First-principles data

compound & space group & theory & volume [Å³ per atom] \\
\hline
Bi2B2O3Te3 & P321 & r²SCAN+rVV10 & 24.0 \\
GaLuN2 & P3m1 & DFT-r2SCAN & 12.8 \\
GaInMgTe4 & I-4 & DFT-r2SCAN & 34.1 \\
K3Li9Bi4 & Pm-3m & r²SCAN+rVV10 & 23.0 \\